crystal, symmetry, functional, result
C2H8NCl, P21/m, r²SCAN+rVV10, mean Bader charge (C) 0.13 e; mean Bader charge (H) 0.21 e; mean Bader charge (N) -1.15 e; mean Bader charge (Cl) -0.77 e
hexagonal BaTa4O11, P6_322, r²SCAN, mean Bader charge (Ba) 1.63 e; mean Bader charge (Ta) 3.05 e; mean Bader charge (O) -1.26 e
SrAgGe2, Pnma, r²SCAN, mean Bader charge (Sr) 1.40 e; mean Bader charge (Ag) -0.24 e; mean Bader charge (Ge) -0.58 e
orthorhombic Mg3NiIn, Pmma, r²SCAN, mean Bader charge (Mg) 1.44 e; mean Bader charge (Ni) -2.72 e; mean Bader charge (In) -1.60 e